Simulation summary

When orthorhombic Au3Rb2 [Immm] (r2SCAN structure, axes a < b < c) is calculated with HSE, the ballistic conductance per unit area across the (111) plane is 0.294 ×10¹⁵ S/m². When tetragonal HfNi2Si2 [I4/mmm] is calculated with GGA-PBEsol (remark: not checked against measurements), the ballistic conductance per unit area across the (001) plane is 0.917 ×10¹⁵ S/m², the ballistic conductance per unit area across the (100) plane is 0.704 ×10¹⁵ S/m², the ballistic conductance per unit area across the (110) plane is 0.673 ×10¹⁵ S/m², the ballistic conductance per unit area across the (101) plane is 0.750 ×10¹⁵ S/m², the ballistic conductance per unit area across the (111) plane is 0.684 ×10¹⁵ S/m² and the orientation-averaged ballistic conductance per unit area is 0.779 ×10¹⁵ S/m².